Calculated properties

harmonic transition-state theory on optB88-vdW//rev-vdW-DF2 predicts that the reaction Pt(CH2CHCH2)2* → Pt(CH2CHCH2)(CH2CHCH)* + H* on Si-terminated PtSi(011) (axes b < a < c) precovered with 3.8 CH2CHCH2 per nm² (A = 1.58 nm²) (remark: the same calculation in rev-vdW-DF2 missed its lab check on clean surfaces' barriers; the layer rearranges into a higher form than its reference, and a lower one may exist; may be too fast, as any rise to the separated fragments isn't counted) has a base-10 logarithm of the forward reaction rate constant in s⁻¹ at 200 °C of -3.8, a base-10 logarithm of the forward reaction rate constant in s⁻¹ at 300 °C of -0.8 and a base-10 logarithm of the forward reaction rate constant in s⁻¹ at 400 °C of 1.3. PBEsol ΔSCF on HSE06 geometries predicts that a Ga atom (bonded to 4 N at 1.94 to 1.97 Å; 3.6 Å from the defect's centre; 4.0 Å into the GaN from the interface at the N face (000-1) of GaN) at interstitial H (charge +1; 5.2 Å into the GaN from the interface at the N face (000-1) of GaN) in a stack of Si3N4/GaN structure with polar interfaces (remark: atoms' shifts narrowly missed their lab check; one small model of the interface) has a ΔEB(Ga 2p) relative to the same atom in the defect-free system of 0.37 eV, a Ga 2p chemical shift due to initial-state effects, relative to the same atom in the defect-free system of 0.36 eV and a final-state contribution to the Ga 2p core-level shift relative to the same atom without the defect of 0.01 eV. HSE06 on r2SCAN geometries gives a Zn atom (bonded to 4 O; 3.90 Å from the defect) at interstitial H (charge -1; as H on metal; nearest metals Zn at 1.6 Å, Zn at 1.7 Å, Zn at 2.4 Å, Zn at 2.4 Å and Zn at 3.0 Å) in a-GaZnO (Ga:Zn = 1:5) (remark: such values missed their lab check; a learned potential made the glass; usually not the lowest form at this charge) a QCC C_Q for Zn-67 of -19.6 MHz. HSE predicts that cobalt substituting for molybdenum in 2H-molybdenum(IV) selenide (P63/mmc, hexagonal) (remark: less sure for a partly filled d or f shell; a charge may not be stable; this method missed its lab check) has an ε(+/0) − Ev of 0.03 eV and an Ec − ε(+/0) of 1.38 eV. r2SCAN+rVV10 predicts that the etch step *AlF + *O + HF(g) + HF(g) → *AlF-F + *O-H + HF(g) (HF splitting its H-F bond over AlF and O, with a second HF as the proton's relay) on amorphous Al2O3 with an areal fluorine density of 7.2 atoms/nm² (one Al at the site, coordinated before reaction to one F (1.78 Å) and four O (1.80, 1.88, 1.88, 1.88 Å), cell area 1.11 nm²) (remark: not checked against measurements; a higher saddle may lie on the way; a lower path may exist; one patch of a glass that a learned potential made; one site of one small amorphous model; the surface is metastable, as it has a lower form) has an Ea (from the adsorbed state) of 0.54 eV, an energy of the transition state with respect to the infinitely separated reactants of -1.67 eV and an Ea,rev (from adsorbed products) of 0.34 eV. r2SCAN+rVV10 predicts that the band of the bend of OH bonded to Si (mixed with the Si-O stretch of O bonded to Hf and Si; Si-O stretch of OH bonded to Si; the higher in wavenumber of 2 such; one mode per cell) at the reacting site after the step O-H* + (O)2Hf(C5H5)(NMe2)* → (O)3Hf(C5H5)* + HNMe2 (earlier: HfCp(NMe2)3 binds at O-H and loses NMe2 as HNMe2, then the grafted group loses NMe2 as HNMe2 to another O-H) on amorphous SiO2 surface with 4.1 OH groups per nm² (simulation cell of 1.5 nm²) (remark: one small patch, and a learned potential made the glass; the product may have lower forms) has a participation of the named motion in the band of 26 %. RPBE on rescaled r2SCAN geometries predicts that Br trapped at a vacancy of N in MoN (Pnma) (Br next to 6 Mo and 8 N) (remark: not checked against measurements; the small cell strains the interstitial, raising its energy) has a binding energy of interstitial bromine to the vacancy excluding ZPE (positive for attraction) of 3.59 eV and a trapping energy of interstitial bromine at the vacancy (positive if trapping is favourable, including r2SCAN zero-point energy) of 3.58 eV. r2SCAN+rVV10 gives a surface O atom (bonded to H and Pt; 0.9 Å above the adsorbate-free surface's top heavy atom) beside the adsorbed product of the step Ru(dmbd)(CO)3 → C9H9O3Ru* + H* (Ru(dmbd)(CO)3 dissociates at a C-H bond of one of the diene's methyls; dmbd = 2,3-dimethylbutadiene) on Pt(111), with a quarter layer of O in fcc hollows (2×2) (coverage 0.94 per nm²) (remark: the program warned about the relaxation's electronic state; the product may have lower forms) an O–H bond length of 0.97 angstrom and an O–Pt bond length of 1.99 angstrom.